A dilute Cd solute in Hf3TiN [C2/m, #12] was studied in r²SCAN, where its heat of solution of Cd equals 1.03 eV, its heat of solution of Cd at saturation equals 1.26 eV and its change of volume by one atom of Cd equals -1.4 Å³.
A dilute Cd solute in FeCo7 [Fm-3m] was studied in r²SCAN, where its heat of solution of Cd equals 1.51 eV, its heat of solution of Cd at saturation equals 1.51 eV and its change of volume by one atom of Cd equals 7.6 Å³.
Within r²SCAN, a dilute Cd solute in Co10GeB3 [Fm-3m, #225] is found to have a heat of solution of Cd of 1.30 eV, a heat of solution of Cd at saturation of 1.30 eV and a change of volume by one atom of Cd of 6.8 Å³.
A dilute Cd solute in Mo5C2 [C2/c] was studied in r²SCAN, where its heat of solution of Cd equals 1.86 eV, its heat of solution of Cd at saturation equals 1.86 eV and its change of volume by one atom of Cd equals 4.6 Å³.
A dilute Cd solute in MoRu3 [P-6m2, #187] was studied in r²SCAN, where its heat of solution of Cd equals 1.13 eV, its heat of solution of Cd at saturation equals 1.13 eV and its change of volume by one atom of Cd equals 2.6 Å³.
Within r²SCAN, a dilute Cd solute in HfTa5C6 [C2/m] is found to have a heat of solution of Cd of 3.68 eV, a heat of solution of Cd at saturation of 3.68 eV and a change of volume by one atom of Cd of 2.4 Å³.
Within r²SCAN, a dilute Cd solute in V3SiC [Cmcm, #63] is found to have a heat of solution of Cd of 1.65 eV, a heat of solution of Cd at saturation of 1.65 eV and a change of volume by one atom of Cd of 7.9 Å³.
Within r²SCAN, a dilute Cd solute in Ti3GaC2 [P6_3/mmc, #194] is found to have a heat of solution of Cd of 0.16 eV, a heat of solution of Cd at saturation of 0.32 eV and a change of volume by one atom of Cd of 4.6 Å³.
A dilute Cd solute in Ti4MoC4 [I4/m] was studied in r²SCAN, where its heat of solution of Cd equals 2.63 eV, its heat of solution of Cd at saturation equals 2.63 eV and its change of volume by one atom of Cd equals 5.5 Å³.